Calculated properties

crystal, symmetry, case, theory, remark, electron affinity [eV]
Pb4SnSe5, Immm, "(100) face, 8.6 Å thick", HSE06, -, 3.3
eta-UO3, -, "(100) face, 10.4 Å thick", PBEsol+U, -, 4.4
KCoCl3, P63/mmc, "(10-10) face, 5.9 Å thick", SCAN+rVV10, -, 3.8
ScAgTe2, R3m, "(11-20) face, 8.4 Å thick", PBEsol, -, 4.3
Sr2SiF8, C2/m, "(001) surface, 8.7 Å film", PBEsol, -, 0.7
MgSn4ZnO6, -, "neutral tin vacancy (site 1 of 4) in a sheet, 36-atom simulation cell", HSE03, doubtful, 4.1
Cd2Zn2S3Se, R3m, "(11-20) face, 6.0 Å thick", HSE06, -, 3.6
Rb4Au2O, C2/m, "(010) face, 6.5 Å thick", r2SCAN, -, 1.6